We ran r2SCAN on the defect pair formed by two off-centre C-on-Ni substitutionals in NiAl (nickel monoaluminide) (Pm-3m, no. 221) (CsCl-type structure, 108-site supercell) (remark: the two sharing one site, which wasn't tried, may be lower) and found that its C-C distance (in the most stable configuration found) is 1.39 Å.
When a pair of C atoms occupying interstitial sites in Cu (copper) (Fm-3m, no. 225) (supercell with 108 lattice sites) is calculated with r2SCAN, the C-C distance (in the most stable configuration found) is 3.79 Å.